Computed values

When monoclinic Mg₄W₂O₉ (space group C2/c) is calculated with r2SCAN+U, the elastic constant (C44) is 70.0 GPa, the elastic constant (C55) is 66.7 GPa, the elastic constant (C66) is 85.2 GPa, the elastic constant (C15) is 4.5 GPa, the elastic constant (C25) is -2.9 GPa and the elastic constant (C35) is -0.5 GPa.
When NaPr2OsO6 (space group P21/c) is calculated with r²SCAN, the elastic constant (C11) is 191 GPa, the elastic constant (C12) is 101 GPa, the elastic constant (C13) is 75.9 GPa, the elastic constant (C22) is 193 GPa, the elastic constant (C23) is 88.3 GPa and the elastic constant (C33) is 196 GPa.
We ran r²SCAN on tetragonal YMn₂B₂ (space group I4/mmm) and found that its elastic constant (C11) is 203 GPa, its elastic constant (C12) is 93.6 GPa, its elastic constant (C13) is 52.1 GPa, its elastic constant (C33) is 308 GPa, its elastic constant (C44) is 134 GPa and its elastic constant (C66) is 124 GPa.
When tetragonal La₂FeAuC (space group P4/mmm) is calculated with r²SCAN, the elastic constant (C11) is 161 GPa, the elastic constant (C12) is 49.9 GPa, the elastic constant (C13) is 35.8 GPa, the elastic constant (C33) is 218 GPa, the elastic constant (C44) is 25.6 GPa and the elastic constant (C66) is 27.3 GPa.
We ran r²SCAN on orthorhombic Ru₃IrGa₄ (space group Pmmm) and found that its elastic constant (C11) is 346 GPa, its elastic constant (C12) is 173 GPa, its elastic constant (C13) is 173 GPa, its elastic constant (C22) is 373 GPa, its elastic constant (C23) is 148 GPa and its elastic constant (C33) is 374 GPa.
When rhombohedral In₂S₃ (indium sulfide) (space group R3̄) is calculated with r²SCAN, the elastic constant (C15) is 2.7 GPa.
When y-yttrium disilicate is calculated with r²SCAN, the elastic constant (C11) is 180 GPa, the elastic constant (C12) is 109 GPa, the elastic constant (C13) is 83.7 GPa, the elastic constant (C22) is 201 GPa, the elastic constant (C23) is 68.5 GPa and the elastic constant (C33) is 229 GPa.
When trigonal TiCl₃ (titanium trichloride) (space group P3₁) is calculated with r2SCAN+U+rVV10, the elastic constant (C11) is 48.5 GPa, the elastic constant (C12) is 14.6 GPa, the elastic constant (C13) is 5.6 GPa, the elastic constant (C33) is 25.6 GPa, the elastic constant (C44) is 5.5 GPa and the elastic constant (C14) is -0.1 GPa.